[ωB97X-D3(BJ)] the gas-phase abstraction MoOF4 + H → MoOF3 + HF: entropy change of the reaction at 298 K and 1 bar = 72.6 J/(mol K), reaction zero-point energy change ΔE_ZPE = 14.0 kJ/mol
[transition-state theory on HSE06-D3(BJ)//r2SCAN+rVV10] amorphous SiO2 with 4.1 OH per nm², reaction O-H* + HfCp(NMe2)3 → O-Hf(C5H5)(NMe2)2* + HNMe2 (HfCp(NMe2)3 = (cyclopentadienyl)tris(dimethylamido)hafnium) at a full inhibitor layer of butyl(dimethylamino)dimethylsilane (bound by SiMe2(nBu)(NMe2) + H* → SiC6H15* + C2H7N; 2.1 per nm²), 1.45 nm² cell, gas at 10 Pa (remark: not checked against measurements; an unconfirmed saddle; one patch of a glass that a learned potential made; the slab has a lower form; with estimated vibrations): Arrhenius activation energy of the reaction from the adsorbed state at 250 °C = 1.00 eV, log10(k/s⁻¹) from the adsorbed state at 250 °C = 1.2, log10 of the fraction of impinging molecules that react at 250 °C = -11.0
[r2SCAN+rVV10] clean platinum (111) surface, bis(cyclopentadienyl)dimethylhafnium adsorbed, cell footprint 1.07 nm² (remark: a lower, reacted state exists; its electronic state is in doubt): adsorption energy of the intact molecule, negative when bound = -2.18 eV
[r2SCAN+rVV10] wz-AlN with a cation-site Sc concentration of 16.7%, (0001) film, in-plane biaxial strain -3%, a single quasi-random Al40Sc8N48 configuration (remark: not checked against measurements): static k value perpendicular to the c-axis at fixed strain = 8.31, κ_33 (static, fixed strain) = 9.88
[r2SCAN+rVV10] Hf0.5Zr0.5O2 in the monoclinic P21/c phase with cation-site fractions of 3.12% Y and 3.12% Sc and a compensating O-site vacancy fraction of 1.56%, fully relaxed, single Hf15Zr15YScO63 SQS: unit-cell angle β = 99.2 degrees, volume per cation = 34.79 Å3
[HSE06 on r2SCAN geometries] hexagonal silicon carbide (SiC) (space group P63mc), substitutional B on the Si site at the C core of the basal 30° Shockley partial dislocation, 4H polytype, Burgers vector 1/3⟨1-100⟩, line along ⟨11-20⟩, glide plane (0001), core structure: glide set, with its core atoms paired along the line, one defect per 12.3 Å of line (remark: the same calculation in r2SCAN missed its lab check in Si): binding energy to the dislocation in charge state -1 (positive = attractive) = 0.26 eV, binding energy to the dislocation in charge state 0 (positive = attractive) = 0.87 eV
[HSE06] diamond cubic Si (space group Fd-3m), Sn on Si's site next to a vacancy of Si, in the lowest form on its migration path (remark: the same calculation in r2SCAN missed its lab check): lowest eigenvalue of the elastic dipole tensor in charge state -1, with the Fermi level at the VBM (positive for lattice expansion) = -20.5 eV, middle eigenvalue of the elastic dipole tensor, charge state -1, E_F at the valence band maximum (positive for lattice expansion) = -3.0 eV, highest principal component of the elastic dipole tensor, P_max (charge state -1, Fermi level at the valence band maximum, positive for expansion of the host) = 2.2 eV
[transition-state theory on r2SCAN+rVV10 (no better than guessing on published processes)] bare Cu(111) vs. methylated a-SiO2 as a SiOCH model (2.8 nm⁻² Si-CH3, 1.4 nm⁻² OH), initial uptake of bis(ethylcyclopentadienyl)ruthenium after the inhibitor bis(dimethylamino)dimethylsilane (100 Pa; a layer with a one-molecule gap in each cell wherever it stays, which leaves SiOCH with none), under 10 Pa of precursor (remark: this method missed its lab check on sticking probabilities; first steps on ideal surfaces, not a film's selectivity; one patch of a glass that a learned potential made; the slab may have a lower form; this approach missed its lab check on selectivity; uptake on Cu(111) may be too high; uptake on SiOCH may be too high): log10(R_Cu(111)/R_SiOCH) for uptake at 250 °C = 15.8, log10(R_Cu(111)/R_SiOCH) for uptake at 350 °C = 12.6